First-principles data

Compound & Symmetry & Functional & Mean electron mass [electron masses] \\
\hline
CdMg$_{7}$S$_{6}$Se$_{2}$ & P3m1, no. 156 & r2SCAN meta-GGA & 0.31 \\